formula, system, method, remark, result
"O adsorbed on clean Al(110), coverage 1.1 nm⁻²", "removal of one surface atom as AlO(g), surface unit cell of 0.90 nm²", rev-vdW-DF2//r2SCAN+rVV10, not checked against measurements; an upper bound, "removal energy of the most easily removed site found, with surface species providing any ligands 4.90 eV"
Si2Cl6 adsorbed on Ni-terminated δ-Ni2Si(100) (axes b < a < c), -, detailed balance with unit sticking on r2SCAN+rVV10//rev-vdW-DF2, the same calculation in rev-vdW-DF2 missed its lab check on binding energies, log10(k_des/s⁻¹) at 200 °C 3.8; log10(k_des/s⁻¹) at 300 °C 6.1; log10(k_des/s⁻¹) at 400 °C 7.7
Zn adatom on Ru(0001), -, RPBE//rev-vdW-DF2, the same calculation in rev-vdW-DF2 missed its lab check, E_ad (negative = bound) -1.18 eV; formation energy relative to Zn(s) -0.45 eV
Mo(110) with 7.2 × 10¹⁴ F atoms/cm² adsorbed onto its 0.5 ML (2×1) phase of threefold-hollow O, "reaction HF(g) → F(surface) + 1/2 H2(g), surface unit cell of 1.12 nm²", r2SCAN+rVV10, "this method missed its lab check; a rebuilt layer, which a real surface needn't reach", ΔE_r averaged over coverage from 0 to this value -1.23 eV